DFT results

monoclinic K3AgMg2Cl9 (space group C2/m) by r2SCAN+rVV10 -> electron density-of-states effective mass 1.2 m₀, effective conduction band density of states (300 K) 3.5e+19 cm^-3, energy difference from the first conduction band to the next with the same spin 0.17 eV, effective mass of holes 2.2 m₀, density of states effective mass of holes 4.1 m₀, effective density of states at the valence band edge at 300 K 2.1e+20 cm^-3
C5H5ON3 (space group P-1) by r2SCAN+rVV10 -> bulk modulus B 17 GPa
hexagonal ordered Cs0.5Li0.5NH2 (space group P6222) by r²SCAN -> electric field gradient Vzz at Cs 12.1 ×10²¹ V/m², asymmetry parameter η of the Cs EFG tensor 0.14, Cs quadrupolar coupling constant CQ (absolute value) 1.00 MHz, max. NQR freq. (Cs) 0.214 MHz, electric field gradient Vzz at Li 0.152 ×10²¹ V/m², asymmetry parameter η of the Li EFG tensor 0.58
tetragonal ordered Mg0.5Cd0.5InCl3 (space group P4mm) by r2SCAN+rVV10 -> ΔEf -1.46 eV atom⁻¹